DFT results

Within r2SCAN + SOC, intermetallic Sc2Ni3Pt3 (Pmmm, #47) is found to have a MAE per unit volume of 0.60 MJ/m³ and an anisotropy energy E_ani of 0.14 meV per magnetic atom.

intermetallic Ba2AuGa7 (P-4m2, #115) was studied in r²SCAN, where its EFG V_zz (Au) equals -9.05 ×10²¹ V/m² and its η of the EFG at Au equals 0.00.

Within r2SCAN+rVV10, (O2)RhF6 (P-1, #2) is found to have a free-carrier plasma frequency of 0.70 eV, a root-mean-square Fermi velocity of 1.09 ×10⁵ m/s, a ρ_0λ product of 122 ×10⁻¹⁶ Ω m², a minimum plasma frequency of 0.29 eV, a maximum plasma frequency of 1.02 eV and a ρ × λ (best axis) of 63.3 ×10⁻¹⁶ Ω m².

Within r²SCAN, PbBPO5 (P3121) (remark: signs depend on the cell's orientation) is found to have a second-order NLO tensor element d11 of -0.07 pm/V.